DFT results

formula, space group, system, functional, result
InBN2, P-4m2, -, DFT (LDA), lowest ω_opt(Γ) (< 0 if imaginary) 252.9 1/cm
W2SnS3Se3, Cm, -, PET-OMat-S+D3(BJ) (machine-learned potential), lowest ω_opt(Γ) (< 0 if imaginary) 58.08 1/cm
SrSiNb2O8, C2/m, -, DFT-r2SCAN, lowest ω_opt(Γ) (< 0 if imaginary) 60.66 1/cm
Rb2HgSiSe4, I-42m, -, PET-OMat-S (machine-learned potential), lowest ω_opt(Γ) (< 0 if imaginary) 34.70 1/cm
Ti6ZnGa, Pm-3, -, DFT-PBEsol, lowest ω_opt(Γ) (< 0 if imaginary) 146.7 1/cm; λ 0.189; mean free path of electrons at 300 K 8.322 nm
chalcopyrite ZnSnN2, -, at 7.5 GPa, DFT (LDA), lowest ω_opt(Γ) (< 0 if imaginary) 133.8 1/cm
In2Ga5N7, I-4m2, -, DFT-r2SCAN, lowest ω_opt(Γ) (< 0 if imaginary) 75.49 1/cm; orientation-averaged phonon thermal conductivity at 300 K 75.17 W/(m·K); 300 K lattice thermal conductivity (LTC) transverse to the c axis 93.48 W/(m·K); average lattice thermal conductivity of the isotopically pure crystal at 300 K 84.82 W/(m·K)
TiCrNiAl, F-43m, -1.2% uniaxial strain along [001], DFT-r2SCAN, lowest ω_opt(Γ) (< 0 if imaginary) 143.1 1/cm